First-principles data

DFT-r2SCAN run on B2 Ca1 Gd4 O10 in P1̄ finished: density = 6.10 g/cm³, energy above competing phases = 48 meV/atom, cohesive energy = 6.86 eV/atom
r2SCAN+rVV10 run on Li7 Sb1 Te2 in Cmcm finished: formation energy = -0.98 eV per atom
DFT-r2SCAN run on Cs4 Pb9 in R32 finished: net magnetic moment = 0.00 μB per atom
DFT-PBE run on B2 Ta1 W1 in Amm2 finished: calculated band gap = 0.00 eV
DFT-r2SCAN run on RhPt2 in Pnma finished: density = 18.36 g/cm³, energy above competing phases = 18 meV/atom, cohesive energy = 5.61 eV/atom, states at Fermi level = 1.41 per eV per atom
r2SCAN+rVV10 run on Cl5 Cs1 Tl4 in P4/mmm finished: density = 6.55 g/cm³, energy above competing phases = 10 meV/atom, cohesive energy = 3.11 eV/atom
DFT-r2SCAN run on Ba1 Pd1 Si2 in P4/nmm finished: density = 5.15 g/cm³, energy above competing phases = 296 meV/atom, cohesive energy = 4.21 eV/atom, states at Fermi level = 0.67 per eV per atom
r2SCAN+rVV10 run on Bi1 I3 Se2 Sn2 in P3m1 finished: density = 5.87 g/cm³, energy above competing phases = 28 meV/atom, cohesive energy = 2.88 eV/atom
DFT-r2SCAN run on Al1 B1 Ba1 O4 in P31c finished: shear modulus = 55.6 GPa, Young's modulus = 145 GPa
DFT-r2SCAN run on Cr1 La1 N4 Th1 in I4mm finished: density = 8.69 g/cm³, energy above competing phases = 142 meV/atom, cohesive energy = 5.95 eV/atom, states at Fermi level = 0.23 per eV per atom
DFT-r2SCAN run on MnGaSi in P4/nmm finished: calculated least direct gap = 0.95 eV
DFT-HSE06 run on Cd2As3I in C2/c finished: calculated band gap = 1.43 eV